{"formula": "(001) RhNi₃ surface", "sg": "Pmmn", "case": "slab thickness = 8.8 Å", "xc": "DFT (PBEsol)", "D(E) averaged from about 0.2 eV below to about 0.2 eV above EF [states/eV per atom]": 1.611, "spin polarisation of the electronic states near the Fermi level [%]": -62.44, "largest on-site spin moment [Bohr magnetons]": 0.829}
{"formula": "(110) ZrAu₂Ga surface", "sg": "Fm3̄m", "case": "slab thickness = 9.3 Å", "xc": "HISS", "D(E) averaged from about 0.2 eV below to about 0.2 eV above EF [states/eV per atom]": 0.533}
{"formula": "(110) Au₂Ag₃Cu₂ surface", "sg": "Cmmm", "case": "slab thickness = 12.0 Å", "xc": "HSE06 hybrid DFT", "D(E) averaged from about 0.2 eV below to about 0.2 eV above EF [states/eV per atom]": 0.225}
{"formula": "(110) IrRhAl₂ surface", "sg": "Fm3̄m", "case": "slab thickness = 4.2 Å", "xc": "HSE06 hybrid DFT", "D(E) averaged from about 0.2 eV below to about 0.2 eV above EF [states/eV per atom]": 0.443}
{"formula": "(101̄1) Mo₃N₂ surface", "sg": "R3̄c", "case": "slab thickness = 6.2 Å", "xc": "HSE03", "D(E) averaged from about 0.2 eV below to about 0.2 eV above EF [states/eV per atom]": 0.506}
{"formula": "BaIrPdIn₂", "sg": "P4/nmm", "xc": "vdW-DF2", "D(E) averaged from about 0.2 eV below to about 0.2 eV above EF [states/eV per atom]": 0.546}
{"formula": "(010) NiCu₂Al₂ surface", "sg": "Cm", "case": "slab thickness = 5.3 Å", "xc": "optB86b-vdW", "remark": "doubtful", "D(E) averaged from about 0.2 eV below to about 0.2 eV above EF [states/eV per atom]": 0.383}
{"formula": "(101̄1) Fe₂CoNi₂ surface", "sg": "R3̄m", "case": "slab thickness = 6.4 Å", "xc": "r2SCAN meta-GGA", "D(E) averaged from about 0.2 eV below to about 0.2 eV above EF [states/eV per atom]": 0.823, "spin polarisation of the electronic states near the Fermi level [%]": -65.53, "largest on-site spin moment [Bohr magnetons]": 3.132}